When an H atom (neighbours Ga at 1.70 Å (which has 4 O), Ga at 1.71 Å (2 O); nearest O at 2.37 and 2.58 Å) at an O vacancy holding one H (charge 0; as H on metal; the missing O was bonded to 3 Ga; nearest metals Ga at 1.9 Å, Ga at 2.2 Å, Ga at 2.3 Å, Ga at 3.0 Å and Ga at 3.5 Å) in amorphous Ga2O3 is calculated with DFT (r2SCAN) (remark: not checked against measurements; a learned potential made the glass; this form is never the stable one in HSE06), the isotropic hyperfine coupling a_iso(¹H) is 101 MHz, the principal value of A(¹H) with the smallest magnitude is 96.0 MHz, the ¹H A-tensor principal value (middle by absolute value) is 98.0 MHz and the largest-magnitude eigenvalue of the ¹H hyperfine matrix is 110 MHz.